Simulation summary

Compound & Theory & Remark & Result \\
\hline
amorphous Al64La18Y18 oxide & r²SCAN+rVV10 & a learned potential made the glass; this method failed its lab check; its conductivities tend to be low & κ$_{AF}$(300 K) 0.924 W/mK; thermal diffusivity κ/(ρc) at 300 K 0.403 mm²/s \\
amorphous Ge26Te50Se24 & r²SCAN+rVV10 & a learned potential made the glass & harmonic specific heat at 500 K 0.242 J/(g K); harmonic specific heat at 600 K 0.243 J/(g K) \\
amorphous Si–B–Al–O–N (21.5 at.% Si, 11.7 at.% B, 3.3 at.% Al, 59.7 at.% O and 3.8 at.% N) & r²SCAN+rVV10 & a learned potential made the glass & harmonic specific heat at 500 K 1.04 J/(g K); harmonic specific heat at 600 K 1.11 J/(g K) \\
amorphous GaTe (atomic ratio Ga:Te = 23:77) & r²SCAN+rVV10 & a learned potential made the glass & density d 5.46 g/cm^3 \\